{"formula": "B-Nb2O5", "sg": "C2/c", "case": "interstitial Pt", "xc": "r²SCAN with HSE06 band edges", "remark": "a lower state may be missing; such peaks were too low in GaN", "PL peak position for radiative hole capture by the +2 charge state [eV]": 0.83}